Computed values

With r²SCAN, we obtain for the C–La complex (CO–LaZr) in ordered Hf0.5Zr0.5O2 in Pc, monoclinic (-1 charge state, polar o-phase, Hf and Zr ordered on alternate (001) planes, O site with O–Hf = 2.13–2.25 Å (×2) and O–Zr = 2.13–2.26 Å (×2)) (remark: such values missed their lab check) an O 1s binding energy shift relative to defect-free bulk in the initial-state approximation (single atom 3.1 Å from the defect centre) of -0.29 eV, an initial-state O 1s core-level binding-energy shift relative to the perfect crystal (single atom 3.2 Å from the defect center, lower value of the 2 inequivalent sites at that distance) of -0.55 eV, an initial-state O 1s core-level binding energy shift relative to the pristine crystal for an atom 3.2 Å from the defect center (higher value of 2 inequivalent site types at that distance) of -0.37 eV, an O 1s binding energy shift relative to defect-free bulk in the initial-state approximation (single atom 3.3 Å from the defect centre) of -0.21 eV and an O 1s binding energy shift relative to defect-free bulk in the initial-state approximation (single atom 3.7 Å from the defect centre) of -0.37 eV.